trigonal ZrTiSe2Te2 [P3m1, no. 156] | rVV10 | V/N: 27.1 A^3/atom
cubic Zr3InN [Pm-3m, no. 221] | MS-B86bl | V/N: 18.3 A^3/atom